First-principles data

When RhPd (R-3m) is calculated with DFT (r2SCAN), the absorption of a small sphere in water (400 to 700 nm) is 8.3 μm²/μm³ and the absorption of a small sphere in water (700 to 1350 nm) is 1.7 μm²/μm³.

We ran DFT (r2SCAN) on In8Ga3Sn4 (P-4m2) and found that its mean Bader charge (In) is 0.10 e, its mean Bader charge (Ga) is -0.13 e and its mean Bader charge (Sn) is -0.10 e.

We ran DFT (r2SCAN) on ErIrSi (Pnma) and found that its states at the Fermi level is 0.31 per eV per atom.

We ran DFT (r2SCAN) on Ir2Ga (P2/m) and found that its elastic constant (C46) is 16.6 GPa.

When Y2Ti2SiO9 (C2/m) is calculated with r2SCAN shifted to the HSE06 gap, the onset of direct absorption at 1 per μm is 4.42 eV, the calculated onset above band gap is 0.14 eV, the onset of direct absorption at 10 per μm is 4.91 eV, the direct absorption at 589 nm is 0.00 per μm and the efficiency of an ideal solar cell 0.5 μm thick by direct absorption is 0.0 %.

We ran DFT (r2SCAN) on Zn12InAl6 (R-3m) and found that its resistivity times mean free path along worst axis is 14.2 ×10⁻¹⁶ Ω m².

We ran DFT (r2SCAN) on NbRh3 (P6_3/mmc) and found that its calculated band gap is 0.00 eV.

When GaGeTe (R-3m) is calculated with r2SCAN+rVV10 shifted to the HSE06 gap, the calculated onset above band gap is 0.75 eV, the onset of direct absorption at 10 per μm is 2.52 eV, the direct absorption at 589 nm is 6.2 per μm and the efficiency of an ideal solar cell 0.5 μm thick by direct absorption is 17.1 %.

When NaLi2Sc3S6 (C2/m) is calculated with DFT (r2SCAN), the quadrupole coupling size (Li) is 0.0063 MHz and the highest NQR line (Li) is 0.0034 MHz.

We ran DFT (r2SCAN) on Sc6Rh2Au (Immm) and found that its absorption of a small sphere in water (400 to 700 nm) is 18 μm²/μm³ and its absorption of a small sphere in water (700 to 1350 nm) is 4.9 μm²/μm³.

When BaP (C2/m) is calculated with r2SCAN+rVV10, the nearest neighbours (P–P) is 2.25 Å and the nearest neighbours (Ba–P) is 3.18 Å.

When Bi10Mo3O24 (C2) is calculated with DFT (r2SCAN), the distance to the next valence band is 0.01 eV.

When Y3Pt2 (P4/mbm) is calculated with DFT (r2SCAN), the mean Bader charge (Y) is 1.47 e and the mean Bader charge (Pt) is -2.21 e.

We ran DFT (r2SCAN) on ordered CuGeAs0.5P1.5 (C2) and found that its nearest neighbours (Cu–P) is 2.24 Å, its nearest neighbours (Ge–P) is 2.34 Å and its nearest neighbours (Cu–As) is 2.36 Å.

We ran DFT (r2SCAN) on EuHCl (P4/nmm) and found that its electrons per atom (filled shells, Cl 3p) is 5.4 and its band centre from the valence band top (filled shells, Cl 3p) is -5.88 eV.

We ran DFT (r2SCAN) on Cs2CuPu3O12 (C2/m) and found that its magnetic moment is 0.00 μB per atom.